Computed values

With HSE06, we obtain for As on the N site in Si2CN4 (Aea2) (site 8b, first coordination shell 1 × C, average site–C distance 1.21 Å) (remark: this charge state isn't settled) a r_min(As–C), charge state q = +2 of 1.91 Å, a magnitude of the As displacement from its lattice site for defect charge +2 of 1.41 Å, a r_min(As–C), charge state q = +1 of 1.82 Å, a magnitude of the As displacement from its lattice site for defect charge +1 of 1.17 Å, a r_min(As–C), charge state q = 0 of 1.76 Å and a magnitude of the As displacement from its lattice site for defect charge 0 of 0.98 Å.
Calculations on interstitial As in zinc-blende SiC with r2SCAN (remark: the guest may have taken a host atom's site) yield a r_min(As–C), charge state q = +5 of 1.91 Å, a r_min(As–Si), charge state q = +2 of 2.18 Å and a r_min(As–Si), charge state q = +1 of 2.21 Å.